DFT results

- tetragonal ordered Ga$_{0.5}$Al$_{0.5}$Sb (P-4m2): HSE06 with spin-orbit coupling theoretical band-gap energy 0.86 eV
- orthorhombic Ga2 Mo1 O6 (Pbcn): G0W0 with spin-orbit coupling theoretical band-gap energy 3.25 eV
- rhombohedral B1 Se1 (R-3m): DFT-HSE06 theoretical band-gap energy 2.70 eV
- thortveitite-type In$_2$Si$_2$O$_7$: DFT-HSE06 theoretical band-gap energy 4.77 eV
- tetragonal ordered BeGe$_{0.5}$Si$_{0.5}$P$_2$ (I-4): DD-r²SCANH with spin-orbit coupling theoretical band-gap energy 1.59 eV
- triclinic F4 Na1 Sm1 (P1): GW (G₀W₀@r²SCAN) (remark: 4f levels left out) theoretical band-gap energy 11.79 eV
- monoclinic Ba2 Ca1 Sb2 (P2$_1$/c): r²SCAN+rVV10 theoretical band-gap energy 1.60 eV
- ZrMo2O8 (P-3m1): G0W0 with spin-orbit coupling theoretical band-gap energy 5.26 eV
- thenardite-type Cd$_2$SiO$_4$: DFT-HSE06 theoretical band-gap energy 3.21 eV
- monoclinic Ag1 Cl4 K3 O16 (Pm), no spin: DFT-HSE06 theoretical band-gap energy 5.80 eV
- orthorhombic Ba5 Bi6 In2 (Pbam): r²SCAN+rVV10 theoretical band-gap energy 0.00 eV
- monoclinic C2 Li2 O4 (P2$_1$/c): DFT-HSE06 theoretical band-gap energy 5.21 eV